Simulation summary

aqueous silicon–hydrogen bond oxidation in the SiH(GeH3)2–H cluster model of SiGe with HO2⁻ as the oxidizing agent, stepwise oxidative pathway, 1 M etchant, 3 added explicit waters
functional: PBE0-D3(BJ)/SMD//B3LYP-D4
remark: this method missed its lab check
free energy of activation ΔG_act (25 °C, max. rise from reactants or any prior minimum): 72.6 kJ mol⁻¹
log10 of the pseudo-first-order Eyring rate constant per bond in s⁻¹ at 25 °C and 1 mol/L etchant: 0.1

one Zn adatom on free-standing graphene with an alternating N,O rim-substituted divacancy (4 substituted sites), activated state for permeation through the membrane
functional: r2SCAN+rVV10
remark: the spin state depends on the k-mesh
Hirshfeld spin moment of Zn: 0.57 Bohr magnetons
total spin moment M_tot: 0.99 Bohr magnetons

otherwise hydrogen-terminated GaN(0001) surface with one substitutional magnesium atom on the nearest same-sublattice top-layer site not bonded to the reaction site, reaction CH3* + H* → CH4(g) (recombinative desorption) at two neighbouring top atoms (Ga-CH3 and Ga-H), θ_H = 0.75 ML, cell area 1.05 nm²
functional: rev-vdW-DF2//r2SCAN+rVV10
remark: r2SCAN+rVV10 missed its lab check on barriers; a higher saddle may lie on the way; a lower path may exist; other bonds change too; the surface rearranged as it relaxed
activation energy E_a: 2.41 eV
reverse reaction barrier relative to the adsorbed product state: 2.72 eV

dissociative electron attachment to gas-phase Si(O)H(OH) yielding O⁻ and SiH(OH)
functional: PBE0-D3(BJ)//ωB97X-D3(BJ)
remark: not checked against measurements
thermochemical reaction threshold ΔE(0 K): 4.81 eV

S substituting for Al at the coincidence interface of Al3Sc(111) with N-terminated TiN(111), 0.87 nm² of interface per solute atom, surface cell ratio 1:4, relative rotation 0°, residual TiN strain -3.4% / -3.4%
functional: DFT (r2SCAN)
remark: this method missed its lab check; an idealized interface, with no sites tried inside the TiN; the conductor would break within itself first
Rice-Wang change in work of separation per solute atom, solute on the TiN fracture surface (negative if embrittling): 1.47 eV
solute effect on work of separation, ΔW_sep per unit area, solute on the TiN cleavage surface: 0.27 J/m^2

OH-functionalized Si(100)-(2×1) with one OH/H pair on each dimer, identically oriented throughout the row, reaction O-H* + SiCl4 → O-SiCl3* + HCl (first ligand exchange), lateral cell size 1.18 nm²
functional: rev-vdW-DF2//r2SCAN+rVV10
remark: not checked against measurements
ΔE_ads of the pre-reaction complex (negative when bound): -0.36 eV
energy of the separated products relative to the separated reactants: -0.52 eV
relative energy of the adsorbed product state before desorption (separated reactants = 0): -0.72 eV
energy of desorption of the volatile reaction product: 0.20 eV

an isolated pair of neutral Nb and Xe atoms, lowest electronic state found, relative to the separate atoms
functional: scalar-relativistic CCSD(T)
remark: not checked against measurements
interaction energy ΔE_int at 0.35 Å: 8532.6 eV
interaction energy ΔE_int at 0.4 Å: 5868.5 eV
interaction energy ΔE_int at 0.45 Å: 4225.9 eV
interaction energy ΔE_int at 0.5 Å: 3148.6 eV
interaction energy ΔE_int at 0.6 Å: 1817.9 eV
interaction energy ΔE_int at 0.7 Å: 1060.5 eV

Mn at the Σ5 (210)[001] symmetric tilt grain boundary of Ir (fcc), taking the place of iridium atoms, 3.03 solute atoms per square nanometre
functional: LDA + Landauer transport
remark: the same calculation in r2SCAN missed its lab check on pure metals' clean boundaries; what a magnetic solute adds depends strongly on the functional; may not be converged
spin-up channel area-specific resistance: 1.03 fΩ m²
AR_↓: 1.13 fΩ m²

reactant complex of the gas-phase reaction Ru(C2H5)Cp(CO) + Si(OH)3(Si(OH)3) → Ru(Si(OH)3)2(C2H5)Cp(CO), singlet; second reactant: a molecular model of an oxygen vacancy, which is an Si-Si bond; surface modeled: silica
functional: PBE0-D3(BJ)//ωB97X-D3(BJ)
remark: not checked against measurements
enthalpy relative to the separated reactants at 298 K: -46.0 kJ mol⁻¹

CO adsorbed on Co/Si-terminated CoSi(100), lateral cell area: 1.17 nm²
functional: rev-vdW-DF2
work function Φ at 6.0 nm⁻²: 5.80 eV
mean Bader charge per adsorbate at 6.0 per nm²: -0.22 e
work function Φ at 8.5 nm⁻²: 5.84 eV
mean Bader charge per adsorbate at 8.5 per nm²: -0.31 e
work function Φ at 10.2 nm⁻²: 5.71 eV
mean Bader charge per adsorbate at 10.2 per nm²: -0.30 e

amorphous SiO_x (x = 1.75) in a supercell of composition Si40O70, one Ar atom, most stable site in a single supercell, center 3.25 Å from the nearest unperturbed host atom, shortest guest–host distance d(Ar–O) = 3.28 Å, static
functional: r2SCAN+rVV10
remark: the glass is a bond-switching model
harmonic wavenumber ν̃ of the highest-frequency guest mode in a rigid glass matrix: 80 cm-1
2nd highest harmonic frequency of the guest (host atoms fixed): 50 cm-1
3rd highest harmonic eigenfrequency of the guest with the glass immobilised: 30 cm-1

gallium zinc oxide (amorphous, 2 Ga per 1 Zn), Ga atom (bonded to 4 O; 3.96 Å from the defect) at interstitial H (charge +1; as a hydroxyl; nearest metals Ga at 2.4 Å, Zn at 2.5 Å, Ga at 2.7 Å, Ga at 2.8 Å and Zn at 2.8 Å)
functional: DFT (r2SCAN)
remark: such values missed their lab check; a learned potential made the glass
⁷¹Ga NMR quadrupolar coupling parameter C_Q: -8.4 MHz
EFG tensor asymmetry: 0.68

a-InGaZnO (In:Ga:Zn = 1:4:1), O atom (bonded to 2 Ga and 1 Zn at 1.83 to 2.01 Å), non-defective cell, melt-quench realization 2
functional: r2SCAN with semicore states
remark: such values missed their lab check; a learned potential made the glass; the sign means little, as η is near 1
oxygen-17 quadrupolar coupling C_Q: -3.69 MHz

interstitial O in a stack of amorphous HfO2 between TiN(001) electrodes with 5.2 more O per nm², 1.5 Å from the electrode's outer plane at interface 1, 8.6×10¹³ per cm²
functional: DFT (r2SCAN)
remark: one site in one model; includes another atom's leaving its site
change in the electrode's Bader electron count caused by the defect: -1.51
nearest-neighbour distance of the O atom (O–Ti): 1.87 Å
Bader effective charge of the O atom (negative = electrons gained): -1.14 e

interstitial O at the Σ7 (321)[-111] symmetric tilt grain boundary in bcc W, one O atom per 0.38 nm² of boundary, pulled along its normal at 0 K with the lateral lattice held, 60-site bicrystal 5.5 Å across at its narrowest with boundaries 13 Å apart
functional: DFT (r2SCAN)
remark: not checked against measurements; usually a few % past an instability
highest normal stress reached in ideal tensile deformation: 28.4 GPa

amorphous SiO2 surface with an F coverage of 4.1 nm⁻², ligand transfer F* + Si(CH3)4 → CH3* + SiF(CH3)3, which hands CH3 to a top Si atom (originally bonded to 3 O and 1 F), A = 1.45 nm² per surface cell
functional: ωB97M-V//r2SCAN+rVV10
remark: not checked against measurements; one patch of a glass that a learned potential made
ΔE_ads before reaction (negative if bound): -0.52 eV
net reaction energy including product desorption, relative to the separated reactants: -0.25 eV
reaction energy with products still adsorbed, relative to the separated reactants: -0.64 eV
energy to desorb the gaseous product: 0.39 eV

N-site In substitutional in a freestanding hexagonal BN sheet
functional: hybrid DFT (HSE06)
remark: such sites, shapes and spins missed their lab check
total magnetic moment (spin only) in charge state -1: 1 Bohr magnetons
d_min(In–B) in charge state -1: 2.40 Å
In Bader charge, charge state -1: 0.09 e

gas-phase reaction YCl2(SH) → YCl2 + SH
functional: ωB97M-V//PBE0-D3(BJ)
remark: not checked against measurements
bond dissociation energy at 298 K (as an enthalpy): 396.4 kJ mol⁻¹
reaction Gibbs free energy at 298 K and 1 bar: 355 kJ mol⁻¹
reaction Gibbs free energy at 500 K and 1 bar: 326 kJ mol⁻¹
reaction Gibbs free energy at 700 K and 1 bar: 297 kJ mol⁻¹

t-ZrO2, Re(Zr) center
functional: DD-RSH-CAM
q_max (stable charge states): 3 e
minimum stable charge state: -1 e

gaseous CdBr⁻, singlet, anion of: cadmium monobromide
functional: ωB97X-D3(BJ)
distance between Cd and Br: 2.844 Å

Li-Ta co-doped wurtzite GaN with 12.5% Li and 12.5% Ta on the cation sites, σ = 0, single SQS configuration, Ga36Li6Ta6N48
functional: DFT (PBEsol)
remark: not checked against measurements; the gap is narrow, which makes responses unsure; functionals disagree widely
k_t²: 0.2 %

the aqueous oxidation of the Ge-Si bond of Ge(SiH3)2(OH)-SiH3 (a cluster model of SiGe) by H2O2, 3 further explicit waters, etchant at 1 mol/L, multistep oxidation
functional: ωB97M-V/SMD//B3LYP-D4
remark: this method missed its lab check; ωB97M-V's barriers for Ge and SiGe are far above those from measured etch rates
gas-phase electronic energy component of the Gibbs free energy of activation at 25 °C: 10.2 kJ mol⁻¹
ΔΔG‡_solv (continuum model, 25 °C): 39.3 kJ mol⁻¹
zero-point correction to the Gibbs free energy barrier at 25 °C: 2.3 kJ mol⁻¹
thermal enthalpy term ΔH‡_therm of the Gibbs energy of activation at 25 °C: 0.2 kJ mol⁻¹
entropic barrier −TΔS‡ at 25 °C: 52.5 kJ mol⁻¹

HCl adsorbed on Ru(0001) with an Cl precoverage of 6.9 nm⁻², lateral cell area: 1.02 nm²
functional: r2SCAN+rVV10//rev-vdW-DF2
remark: the same calculation in rev-vdW-DF2 missed its lab check on clean surfaces; an adsorbed state may be short-lived; it binds differently on the clean surface
change in adsorption energy relative to the clean surface (positive = weaker binding): 0.27 eV

HfZrO4 (Cmmm), Al on Hf's site
functional: DFT (r2SCAN)
remark: this charge state isn't settled
Al site-projected magnetic moment inside the PAW augmentation sphere, defect charge +2: -0.01 Bohr magnetons

zincite (ZnO), (H(i)–Ag(Zn)) defect complex, charge 0, atom: O with 1 H at 0.98 Å and 3 Zn at 2.03 to 2.05 Å, 1.0 Å from the defect
functional: PBEsol ΔSCF on r2SCAN geometries
remark: such values missed their lab check
ΔBE(O 1s) vs. defect-free bulk: 1.50 eV

a-Al2O3 (7.2 OH/nm²), reaction OctSH → C8H17S* + H* (by S-H scission; OctSH = 1-octanethiol), slab cell with a surface area of 2.22 nm²
functional: HSE06-D3(BJ)//r2SCAN+rVV10
remark: r2SCAN+rVV10 missed its lab check on barriers; one patch of a glass that a learned potential made; the slab has a lower form
ΔE‡ (from the adsorbed state): 0.66 eV
transition-state energy referenced to the reactants at infinite separation: -0.75 eV

SiO2 on Si0.75Ge0.25(001) strained to Si, Si atom (bonded to 4 O at 1.61 to 1.63 Å; 5.2 Å from the defect's centre; 1.4 Å into the amorphous SiO2 from the interface) at interstitial H (charge -1; 0.7 Å into the amorphous SiO2 from the interface) in a stack
functional: hybrid DFT (HSE06)
remark: one small model of the interface; the alloy is an ordered stand-in
IAO-derived net atomic charge q(Si) in the ground state: 1.83 e

In-doped wurtzite Al0.83Sc0.17N with In on 2.08% of cation sites, σ = 0, single SQS configuration, Al39Sc8InN48
functional: DFT (r2SCAN)
low-frequency dielectric constant for E ⊥ c, clamped cell: 8.73
ε_zz (static, z ∥ c) at constant strain: 10.88

clean Cu(111) vs. amorphous TiO2 with 4.1 OH/nm², initial uptake of tetrakis(tert-butoxo)hafnium with no inhibitor, partial pressure of the precursor: 10 Pa
functional: transition-state theory on optB88-vdW//r2SCAN+rVV10 (no better than guessing on published processes)
remark: r2SCAN+rVV10 missed its lab check on sticking probabilities; first steps on ideal surfaces, not a film's selectivity; one patch of a glass that a learned potential made; the limits are for a further step that takes 1 s or no time; this approach missed its lab check on selectivity; uptake on TiO2 may be too high
log10 uptake-rate ratio, Cu(111) over TiO2, at 250 °C (lower bound): -4.0
log10 uptake-rate ratio, Cu(111) over TiO2, at 350 °C (lower bound): -6.5
maximum log10 ratio of uptake rates, Cu(111) over TiO2, at 250 °C (upper bound): -1.0
maximum log10 ratio of uptake rates, Cu(111) over TiO2, at 350 °C (upper bound): -2.1

two-atom system of uncharged F and Ta in free space, lowest electronic state found, head-on collision, vs. center-of-mass energy
functional: scalar-relativistic LDA
remark: not checked against measurements
closest-approach distance at 300 eV: 0.689 Å
closest-approach distance at 1000 eV: 0.4913 Å
closest-approach distance at 3000 eV: 0.3363 Å

lone copper adatom on suspended monolayer 1H-WSe2 with one oxygen dopant replacing an Se atom of the upper face, adsorption minimum, atom coming from beneath the sheet
functional: r2SCAN+rVV10
remark: this method missed its lab check
z − z_mid, with z_mid the mid-plane of the sheet: -2.99 Å

one Ni atom on free-standing graphene with a divacancy rebuilt as three pentagons and three heptagons, where it lands
functional: r2SCAN+rVV10
net atomic charge of Ni from Bader analysis: 0.56 e
Hirshfeld spin moment of Ni: 0.64 Bohr magnetons
total spin moment M_tot: 0.99 Bohr magnetons
minimum Ni–C separation: 1.89 Å